DFT results

| Formula | Space group | Functional | Result |
|---|---|---|---|
| Ti3IrTe6 | R-3 | r2SCAN | G 40.9 GPa; Young modulus 98.7 GPa; ν 0.21; ρ 7.48 g cm⁻³; bulk modulus 55.7 GPa; universal anisotropy index A^U 0.38 |
| monoclinic intermetallic Ba₈SrGa₂ | C2/m | r2SCAN | average partial charge on barium by Bader partitioning 0.60 e; average partial charge on strontium by Bader partitioning -0.52 e; average partial charge on gallium by Bader partitioning -2.15 e |
| monoclinic MnMo₂Se₄S₂ | Cc | r2SCAN+rVV10 | in-plane effective electron mass m*e,∥ 2.4 m₀; electron density-of-states effective mass 5.1 m₀; effective conduction band density of states (300 K) 2.9e+20 cm^-3; energy difference from the first conduction band to the next with the same spin 0.00 eV; hole mass 0.85 m₀; effective hole mass in the layer plane 0.89 m₀ |
| stannite copper cadmium germanium sulfide | - | r2SCAN | effective mass of electrons in the (001) plane 0.17 m₀; electron effective mass along the c axis 0.15 m₀ |